Crystal; Space group; Functional; Calculated smallest direct gap [eV]; experiment
CoSb3; Im-3; hybrid DFT (HSE06); 0.738; band gap = 0.23 eV (skutterudite)
lutetium bismuth aluminum oxide (LuBiAl2O6); R32; HSE06@PBE; 3.775; -